First-principles data

DFT (PBEsol) predicts that orthorhombic MgCdSSe (No. 25) has a calculated minimum vertical band gap of 1.583 eV.

r2SCANh predicts that wurtzite CdSe (P63mc) has a calculated minimum vertical band gap of 1.566 eV. Experiment gives it a band gap of 1.74 eV (α, 298 K).